First-principles data

DFT-PBE predicts that CdZnSSe (R3m) has a volume of 24.6 Å³/atom.